First-principles data

Task: estimate the HSE12s result for argutite (germanium dioxide).
Answer: calculated min. direct gap 4.661 eV
When it is measured, the band gap is 4.68 eV (rutile).

Task: estimate the DD-r2SCANH result for cubic aluminum arsenide (+0.5% (111) biaxial strain).
Answer: calculated min. direct gap 3.023 eV
Measurements on unstrained AlAs (F-43m) find a smallest direct gap of 3.0 eV (298 K).

Task: estimate the DFT-HSE06 result for Li3InAl2S6 (I-4) (on the lattice of Li3InAl2Se6).
Answer: calculated min. direct gap 3.820 eV

Task: estimate the GW (G0W0 from r2SCAN) result for rhombohedral TlRb2NaCl6 (R-3).
Answer: calculated min. direct gap 4.641 eV

Q: What does DFT-PBEsol give for orthorhombic MgSiPSb (I212121) (cell parameters taken from MgSiPAs)?
A: The calculated min. direct gap is 0.265 eV.

Task: estimate the PBE0 result for Cd2Hg2ZnS5 (I-4m2).
Answer: calculated min. direct gap 2.136 eV

Q: What does mBJ give for triclinic Ag4S3O3 (P1) (pressure: 2.5 GPa)?
A: The calculated min. direct gap is 0.634 eV.

Task: estimate the mTASK result for monoclinic GaCd2NaSe3S (Cm).
Answer: calculated min. direct gap 2.931 eV

Task: estimate the DD-RSH-CAM result for hexagonal BeRbP (P-6m2).
Answer: calculated min. direct gap 1.972 eV

Task: estimate the DFT-HSE06 result for rhombohedral AlCd3ScO6 (R3m) (pressure: 16 GPa).
Answer: calculated min. direct gap 2.147 eV

Task: estimate the DFT-PBEsol result for orthorhombic Al2Ga2PSb3 (Pmm2) (cell parameters taken from Ga2Al2PAs3) (remark: doubtful: the gap is so narrow that the bands may be crossed or inverted).
Answer: calculated min. direct gap 0.125 eV

Q: What does DFT-PBEsol give for rhombohedral PbPt2Zr2Si (R3m)?
A: The calculated min. direct gap is 1.229 eV.